Computed values

When BiO2 (#15) is calculated with r2SCAN+rVV10, the heat of formation is -1.18 eV per atom.
When GeV2O7 (#14) is calculated with r2SCAN+rVV10, the heat of formation is -2.28 eV per atom.
We ran r2SCAN+rVV10 on Ta3Sb4 (#176) and found that its heat of formation is 0.02 eV per atom.
When Ca2CuIn (#176) is calculated with r²SCAN, the heat of formation is -0.27 eV per atom.